DFT results

At the PBEsol level, the (010) surface of SrMgH4 (Cmc21) (13.3 Å film) shows an E$_{vac}$ − E$_{CBM}$ of 2.28 eV.

According to r2SCAN, Cd-site Zn in Na$_{2}$CdSTe (P3m1) (1 in 9) has a lattice parameter along the a axis of 4.578 Å, a lattice parameter c of 7.197 Å, a ⟨d$_{NN}$⟩ at the dopant site of 2.311 Å and a change in average atomic volume of -0.899 %.

According to r2SCAN, the (11$\bar{2}$0) LuCuZnAs$_{2}$ surface (P3m1) (8.1 Å film) has a computed band gap E$_{g}$ of 0.79 eV.

According to LDA, VNiGe (P21/m) has a DOS within ~0.2 eV of E$_{F}$ of 0.603 states/eV per atom.

According to r2SCAN, neutral interstitial C in TiFe$_{3}$Al$_{2}$ (P4/mmm) (24-atom cell) has a DOS within ~0.4 eV of E$_{F}$ of 0.576 states/eV per atom, a spin polarization near E$_{F}$ of -28.72 %, a total spin magnetic moment of the cell of 4.03 μB and a largest atomic spin magnetic moment of 2.095 μB.

At the PBEsol level, the (100) surface of Ti2NiZn5 (I4/mmm) (3.8 Å film) shows a magnetic moment of 0.31 μB per atom.

At the LDA level, HfZrMoO6 (Cm) shows a largest atomic spin magnetic moment of 0.979 μB.

At the PBEsol level, Ge-site Ga (6-fold site) in ordered Sn$_{0.4}$Ge$_{0.6}$S$_{0.2}$Te$_{0.8}$ (Cm) (1 in 9) (remark: doubtful: it relaxed to a cell whose proportions differ from the given one's by over 8%) shows a computed energy separation between the highest filled and lowest empty states of 0.000 eV.

At the r2SCAN level, the (110) surface of Ra2CaSeO6 (Fm-3m) (5.9 Å film) shows a mean distance to the closest neighbouring atom of 2.038 Å, a slab thickness between the outermost nuclei of 5.042 Å and a minimum distance between any two atoms of 1.723 Å.

At the r2SCAN level, ordered Mg$_{0.5}$Cd$_{0.5}$Te$_{0.25}$Se$_{0.75}$ (C2) shows an electron effective mass of 0.17 m_e.

At the SG4 level, Ba2TaAs3 (Cmcm) shows a computed band gap E$_{g}$ of 0.00 eV.

According to PBEsol, Ti-site Zr (site 1 of 2) in Ti$_{4}$BiN$_{2}$S (P$\bar{6}$m2) (1 in 16) has a DOS within ~0.4 eV of E$_{F}$ of 0.530 states/eV per atom.

According to HSE06, the (11$\bar{2}$0) CaNbO$_{3}$ surface (R3c) (11.1 Å film) has a DOS within ~0.2 eV of E$_{F}$ of 0.184 states/eV per atom.

According to HSE06+D3(BJ), Hf$_{2}$SnSSe$_{5}$ (P3m1) has a computed largest eigenvalue gap in the neighborhood of the Fermi level of 1.140 eV and a computed energy separation between the highest filled and lowest empty states of 1.140 eV.

According to r2SCAN, Sr$_{2}$AuIn$_{7}$ (P4mm) has a DOS within ~0.4 eV of E$_{F}$ of 0.282 states/eV per atom.

At the PBEsol level, In2Al5GaP6Sb2 (Cm) shows an alloy formation enthalpy from the P3m1 parent compounds InGa$_{3}$P$_{3}$Sb and InAl$_{3}$P$_{3}$Sb of 5.258 meV per atom.

At the HSE06 level, the (10$\bar{1}$0) Y$_{3}$PSe$_{2}$ surface (P$\bar{3}$m1) (13.8 Å film) shows a DOS within ~0.2 eV of E$_{F}$ of 0.312 states/eV per atom.

According to r2SCAN, the (110) body-centered tetragonal elemental gallium surface (9.9 Å film) has a vacuum work function of 4.45 eV. Experiment gives Ga (α-Ga, Cmce) a work function of 4.35 eV.

According to r2SCAN, Ti-site Pb in anti-CdI2-type dititanium monoxide (1 in 18) has an energy of substitution of 3.65 eV.

According to LDA, HfZrTiSnS$_{8}$ (P2/m) has a DOS within ~0.4 eV of E$_{F}$ of 0.139 states/eV per atom.

At the PBEsol level, Si-site Ni in fluorite-type cobalt disilicide (1 in 32) shows an energy of substitution of 1.38 eV.

According to PBEsol, the (100) Tm$_{2}$Ni$_{2}$Al surface (Immm) (4.1 Å film) has a γ$_{surf}$ of 1.32 J/m2.

At the HSE06 level, a slab cut parallel to the (100) plane of Ni$_{5}$Ge (about 11 Å thick, with Pt for the outermost Ni) shows a computed band gap E$_{g}$ of 0.00 eV.

At the HSE06 level, Np-site Ti in Th3P4-type Np$_{3}$As$_{4}$ (8.33% Ti) shows a DOS within ~0.4 eV of E$_{F}$ of 0.361 states/eV per atom, a spin polarization near E$_{F}$ of 19.25 %, a total spin magnetic moment of the cell of 34.49 μB and a largest atomic spin magnetic moment of 3.316 μB.

According to PBEsol, monoclinic barium bismuth oxide (C2/m) has a computed energy separation between the highest filled and lowest empty states of 0.000 eV.

According to MS0, the neutral Fe vacancy in Ba$_{3}$LaFe$_{2}$O$_{9}$ (P$\bar{3}$m1) (30-atom cell) has a DOS within ~0.4 eV of E$_{F}$ of 0.205 states/eV per atom, a spin polarization near E$_{F}$ of -90.42 %, a total spin magnetic moment of the cell of 12 μB and a largest atomic spin magnetic moment of 2.371 μB.

At the r2SCAN level, the (010) Ti$_{2}$Ni surface (Cmcm) (8.6 Å film) shows a vacuum work function of 3.60 eV.

At the MACE-MPA-0 (machine-learned potential) level, the neutral Mg vacancy in Ca$_{6}$MgGa (I4/mmm) (32-atom cell, from the pure elements) shows a defect formation energy of 0.30 eV.

According to r2SCAN+SOC, SrCa$_{6}$Mg$_{2}$ (P4/mmm) has a DOS within ~0.4 eV of E$_{F}$ of 1.018 states/eV per atom.

At the PET-OMat-S (machine-learned potential) level, LaRu$_{2}$Si$_{2}$N (I4/mmm) shows a formation energy from the elements of -0.94 eV/atom.

At the r2SCAN level, In-site Cr in chalcopyrite copper indium ditelluride (1 in 8) shows a lattice parameter along the a axis of 6.233 Å, a lattice parameter c of 12.32 Å, an average distance from the impurity site to the 4 nearest atoms of 2.692 Å and a change in average atomic volume of -1.076 %.

According to optB86b-vdW, neutral interstitial B in MgRh$_{3}$B (Amm2) (30-atom cell, from the pure elements) (remark: doubtful: it includes the strain energy of another functional's geometry) has a defect formation energy of 0.06 eV.